crystal, system, theory, remark, result
Si2H6(ads) → 2 SiH3(ads) on Mo(110) with 7.1 preadsorbed F atoms per nm², 1.12 nm² cell, optB88-vdW//rev-vdW-DF2, "not checked against measurements; the layer rearranges into a higher form than its reference, and a lower one may exist; an adsorbate has partly split; an adsorbed state may be short-lived; it may split as it lands", reaction energy for separately adsorbed reactants and products 0.27 eV
reaction hfac* → CHC(CF3)O* + CF3CO* on Rh(100), hfac: hexafluoroacetylacetonate, r2SCAN+rVV10//rev-vdW-DF2, not checked against measurements, reaction energy for separately adsorbed reactants and products -0.62 eV
elementary step CH2C(CH)CH2* + * → CH2C(C)CH2* + H* on NiAl(100) with Al termination, -, rev-vdW-DF2, not checked against measurements, reaction energy for separately adsorbed reactants and products 0.43 eV
reaction H2* → 2 H* on Si-terminated PtSi(011) (axes b < a < c) precovered with 6.3 Cl per nm², 1.58 nm² cell, rev-vdW-DF2, not checked against measurements; the surface itself rearranges, reaction energy for separately adsorbed reactants and products -0.03 eV
"hydroxylated rutile SnO2(110), with 4.7 terminal OH and 4.7 bridging OH per nm²", "reaction OH* + NH3 → NH2* + H2O (surface group's replacement), 1.29 nm² cell", rev-vdW-DF2//r2SCAN+rVV10, not checked against measurements; other bonds change too; sensitive to the slab's thickness, "net reaction energy including product desorption, from separated reactants to separated products -0.05 eV; ΔE_des of the gaseous product 0.11 eV"
RuAl(110) with a terrace F coverage of 1.0 nm⁻², "etch step *RuF4 + *F → RuF5(g) (the Ru is an adatom, and takes F from the terrace), 1.00 nm² cell", r2SCAN+rVV10, not checked against measurements; its electronic state is in doubt; r2SCAN+rVV10's magnetism here may be an artefact; the open-shell product is less sure, energy of reaction with the products at infinite separation 6.61 eV; energy to desorb the gaseous product from its lowest-energy adsorbed form found 5.48 eV
amorphous Si3N4 with 4.3 NH2 and 4.3 NH per nm², "etch step (*N)3Si(NH2) + HCl(g) → (*N)2SiCl(NH2) + *NH (HCl breaking the Si-N back bond), at a site where one Si atom starts bonded to N at 1.73, N at 1.73, N at 1.79, N at 1.79 Å, 1.16 nm² cell", ωB97M-V//r2SCAN+rVV10, "not checked against measurements; one patch of a glass that a learned potential made; one site of one small amorphous model; the surface is metastable, as it has a lower form", "lowest reaction energy found among the sites, separated reactants to product -1.42 eV"
SiHCl3(a) → SiCl3(a) + H(a) on Si-terminated Mo3Si(110) predosed to a coverage of 8.9 C atoms/nm², 1.35 nm² cell, optB88-vdW//rev-vdW-DF2, not checked against measurements; the surface itself rearranges; an adsorbed state may be short-lived; may include a further rebuilding of the surface, reaction energy for separately adsorbed reactants and products -1.12 eV
the reaction CuI* → Cu* + I* on Al-terminated θ-CuAl2(001) precovered with 3.4 CH3CH(CH2)CH3 per nm², 1.46 nm² cell, RPBE//rev-vdW-DF2, this method puts whole depositions too far uphill; the surface itself rearranges, reaction energy for separately adsorbed reactants and products -0.39 eV
H2O* dissociation to OH* + H* on the Ti5Si3(0001) surface exposing both Si and Ti, -, optB88-vdW//rev-vdW-DF2, not checked against measurements; the program warned about an electronic state, reaction energy for separately adsorbed reactants and products -2.83 eV
the reaction CH2CH* → C2H2* + H* on Co/Si-terminated CoSi2(110), -, rev-vdW-DF2, not checked against measurements, reaction energy for separately adsorbed reactants and products 0.11 eV
H/Ge(100)-(2×1) with H-Ge-Ge-H dimers, "etch step (*Ge)GeF3 + HF(g) + NH3(g) → *GeH + GeF4(g) + NH3(g) (HF breaking the last Ge-Ge back bond, with NH3 as the proton's relay; once the site has reacted with 2 HF), 1.28 nm² cell", r2SCAN+rVV10, not checked against measurements; may include the relief of strain in an etched pit, reaction energy ΔEr (free reactants → free products) 0.47 eV; energy of the adsorbed products relative to the separated reactants -0.13 eV; energy change on desorption of both gaseous product molecules 0.61 eV
clean Si0.75Ge0.25(001)-(2×1) at the in-plane lattice constant of Si (−1.0% strain), "reaction Bi (adatom) + Si (top layer) → Bi (top layer) + Si (adatom) (an adatom's exchange into the top layer), 2.36 nm² cell", HSE06-D3(BJ)//r2SCAN+rVV10, not checked against measurements; one random arrangement of the alloy, "reaction energy, E(products) − E(reactants) -0.07 eV; reaction energy to the product at the most stable site found -0.28 eV"
elementary step CH3C(O)CHC(CH2)O* + * → CH3CCHC(CH2)O* + O* on Ni2Al3(10-11) with Al termination, -, optB88-vdW//rev-vdW-DF2, not checked against measurements, reaction energy for separately adsorbed reactants and products -0.78 eV
"Si(100)-(2×1), with one F on each dimer atom", "etch step F(g) → F (on its neighbour Si), with the surface's Si-Si parted (the first reaction of F• near the C-Si back bond of (*Si)2CF2; once the site has reacted with 1 F2; C in place of the reacting Si atom), 1.18 nm² cell", RPBE//r2SCAN+rVV10, not checked against measurements; the path was followed in a higher electronic state, reaction energy with the separated reactants as the zero of energy -2.94 eV
*CH3CHCH2 → *CH2CHCH2 + *H over Pt(111), -, r2SCAN+rVV10//rev-vdW-DF2, not checked against measurements, reaction energy for separately adsorbed reactants and products -0.29 eV
amorphous carbon-doped silicon oxide (SiCOH) with a methyl/Si molar ratio of one third (represented by Si30C10O55H30), "reaction Si-CH3 + CH3OH → Si-OCH3 + CH4 of one molecule with one Si-CH3 bond, at one 1.83 Å bond picked as typical, with the attacked Si bonded to O at 1.61, O at 1.62, O at 1.64 and C at 1.83 Å, and the leaving C to 3 H and 1 Si at angles of 110°, 111° and 112° to the bond", r2SCAN on r2SCAN+rVV10 geometries, the same calculation in r2SCAN+rVV10 missed its lab check on reaction energies; the glass is a bond-switching model, "final-state energy relative to the free reactant molecule and pristine glass (by-product in the gas phase, negative if exoergic) -1.20 eV"
the reaction Ta(CH3O)5(NH)* → Ta(CH3O)5* + NH* on N-terminated ε-TaN(10-11), -, rev-vdW-DF2, this method puts whole depositions too far uphill, reaction energy for separately adsorbed reactants and products -0.94 eV
dissociation of adsorbed HCHO into adsorbed HCO and H on the Ru(0001) surface precovered with 1.9 MeCp ligands per nm², 1.59 nm² cell, rev-vdW-DF2, not checked against measurements; an adsorbed state may be short-lived, reaction energy for separately adsorbed reactants and products -0.51 eV
"diamond(111), with one H on each top C atom", "etch step (*C)2CH2 + H(g) → (*C)CH3 + *C• (H• breaking the C-C back bond; once the site has reacted with 1 H2), 0.88 nm² cell", rev-vdW-DF2//r2SCAN+rVV10, not checked against measurements; its electronic state is in doubt, reaction energy with the separated reactants as the zero of energy -1.40 eV
the reaction HfNF2* → HfF2* + N* on Hf/N-terminated HfN(100), -, rev-vdW-DF2, this method puts whole depositions too far uphill, reaction energy for separately adsorbed reactants and products 2.26 eV
"fluorinated anatase TiO2(101), with 5.2 terminal F and 5.2 bridging F per nm²", "etch step *TiF + *O + HF(g) + H2O(g) → *TiF-F + *O-H + H2O(g), where F is shared with Ti (HF splitting its H-F bond over TiF and O, with H2O as the proton's relay), at a site with one Ti that starts bonded to O at 1.86, O at 1.93, O at 1.93, O at 1.96, O at 2.00 and F at 1.98 Å, 1.16 nm² cell", RPBE//r2SCAN+rVV10, not checked against measurements; an adsorbed atom ends beneath the surface, "reaction energy E_rxn (separated reactants to separated products, best of the sites sampled) 1.13 eV"
glassy Al3O3N, "reaction Al-O + NH3 → Al-NH2 + H-O of one molecule with one Al-O bond, at one 1.77 Å bond picked as typical, with the attacked Al bonded to 3 O and 1 N, and the leaving O to 3 Al at angles of 112° and 114° to the bond", rev-vdW-DF2 on r2SCAN+rVV10 geometries, the same calculation in r2SCAN+rVV10 missed its lab check on reaction energies; a learned potential made the glass; other bonds change too; the search is unsure in glasses with a metal; the attacked bond doesn't fully break, "energy of reaction from the separated gas molecule and glass, negative when energetically favored 2.32 eV"
"otherwise clean Si0.5Ge0.5(001)-2×1, strained to the lattice of Si (−2.0%)", "reaction Si2H5* → SiH2* + SiH3* (decomposition of an adsorbed fragment; the group's SiH3 moves to a surface Si atom that is two bonds from its site, and its Si atom bonds to a surface Ge atom that is two bonds from its site) at the two atoms of one dimer (Si-Si2H5 and Si-H), 2.36 nm² cell", r2SCAN+rVV10, not checked against measurements; one random arrangement of the alloy; the reference surface isn't in its lowest form, reaction energy to the product at the most stable site found -0.81 eV
reaction of surface-bound MoF5 with one hydrogen adatom that leaves MoF4 and HF adsorbed on the Mo/N-terminated (001) face of beta-phase Mo2N, -, rev-vdW-DF2, this method puts whole depositions too far uphill, reaction energy for separately adsorbed reactants and products 1.09 eV
"Langmuir–Hinshelwood step SiH4* + I* → SiH3* + HI* on I-precovered (5.2 I per nm²), Si-terminated NbSi2(10-12)", 1.53 nm² cell, rev-vdW-DF2, "not checked against measurements; the layer rearranges into a higher form than its reference, and a lower one may exist; an adsorbed state may be short-lived", reaction energy for separately adsorbed reactants and products 0.55 eV
glassy InGaZnO4, "reaction Ga-O + H2O → Ga-OH + H-O of one molecule with one Ga-O bond, lowest found in a search over such bonds", r2SCAN+rVV10, this method missed its lab check on reaction energies; a learned potential made the glass; the search is unsure in glasses with a metal; the attacked bond doesn't fully break, "energy of reaction from the separated gas molecule and glass, negative when energetically favored -0.90 eV"
Cl-covered Ta(110) (3.3 Cl atoms per nm² on the terrace), "etch step *TaOCl + *Cl → TaOCl2(g) (the Ta is an adatom, and takes Cl from the terrace), 1.23 nm² cell", rev-vdW-DF2//r2SCAN+rVV10, not checked against measurements, reaction energy excluding product desorption 0.67 eV; reaction energy to the adsorbed product in its lowest form found 0.54 eV
the reaction Sc(N(CH3)2)* + H* → Sc* + HN(CH3)2* on Sc/Si-terminated ScSi(010) (axes c < a < b), -, RPBE//rev-vdW-DF2, this method puts whole depositions too far uphill, reaction energy for separately adsorbed reactants and products 1.13 eV
glassy GeSe2, "reaction Ge-Se + HCl → Ge-Cl + H-Se of one molecule with one Ge-Se bond, lowest found in a search over such bonds", PBE0-D3(BJ) on r2SCAN+rVV10 geometries, the same calculation in r2SCAN+rVV10 missed its lab check on reaction energies; a learned potential made the glass, "energy of reaction from the separated gas molecule and glass, negative when energetically favored -0.29 eV"
surface reaction SiH2Cl2* → SiHCl2* + H* over CoSi(100) (Co/Si termination) at a Me-amd coverage of 3.2 per nm², "1.56 nm² cell, Me-amd: N,N'-dimethylacetamidinate", optB88-vdW//rev-vdW-DF2, not checked against measurements; it may split as it lands; the layer rearranges into a lower form than its reference; the layer has a lower arrangement that the search missed, reaction energy for separately adsorbed reactants and products -0.41 eV
pristine GaAs(110), "etch step *AsH2 + *AsH → *As + AsH3(g) (AsH3 forming from AsH2 and a neighbouring AsH; once the site has reacted with 3 HBr), 1.35 nm² cell", RPBE//r2SCAN+rVV10, not checked against measurements; other bonds change too; the initial surface may have a lower form, "reaction energy (to the separated products, at the best site found) 0.28 eV"